Task: estimate the DFT (PBEsol) result for Zr incorporated on the Y sublattice in monoclinic YLa2Mg5 (C2/m, No. 12) (1/4 substitution).
Answer: length of lattice vector a 7.229 Å, lattice parameter b 7.235 Å, lattice constant c 8.885 Å, mean distance between the dopant and its 8 nearest neighbours 3.048 Å and lattice volume change on a per-atom basis -1.580 %

Task: estimate the r2SCAN meta-GGA result for In incorporated on the Mg sublattice in tetragonal Pt2YMg4 (P4_2/mnm, No. 136) (1/32 substitution).
Answer: length of lattice vector a 7.947 Å, lattice constant c 4.452 Å, mean distance between the dopant and its 9 nearest neighbours 2.923 Å and lattice volume change on a per-atom basis 0.160 %

Task: estimate the HSE06 hybrid DFT result for Pb incorporated on the Na sublattice (site 1 of 2) in orthorhombic TlNa4I5 (Immm, No. 71) (1/12 substitution).
Answer: length of lattice vector a 4.606 Å, lattice parameter b 6.706 Å, lattice constant c 24.17 Å, mean distance between the dopant and its 6 nearest neighbours 3.430 Å and lattice volume change on a per-atom basis 1.921 %

Task: estimate the r2SCAN meta-GGA result for In incorporated on the Zn sublattice (site 1 of 2) in trigonal ordered Mg0.25Cd0.25Zn0.5Se (P3m1, No. 156) (1/8 substitution).
Answer: length of lattice vector a 4.178 Å, lattice constant c 13.65 Å, mean distance between the dopant and its 4 nearest neighbours 2.729 Å and lattice volume change on a per-atom basis 2.726 %

Q: What does r2SCAN meta-GGA give for Ta substituting for Fe in L10 NiFe (P4/mmm) (1 in 16)?
A: The length of lattice vector a is 2.520 Å, the lattice constant c is 3.567 Å, the mean distance between the dopant and its 12 nearest neighbours is 2.569 Å and the lattice volume change on a per-atom basis is 1.541 %.

Task: estimate the HSE06 hybrid DFT result for a 2D slab of LiO2Cl.
Answer: length of lattice vector a 4.668 Å and vertical height h between the lowest and highest atoms 3.772 Å

Task: estimate the r2SCAN meta-GGA result for tetragonal GaZn2Nb (P4/mmm, No. 123).
Answer: length of lattice vector a 3.872 Å and lattice constant c 3.994 Å

Q: What does r2SCAN meta-GGA give for orthorhombic MoW2HfSi7As (Amm2, No. 38) (middle one of the dopant pairs)?
A: The length of lattice vector a is 6.521 Å, the lattice parameter b is 6.526 Å, the lattice constant c is 16.01 Å and the minimum distance between the two arsenic atoms is 3.263 Å.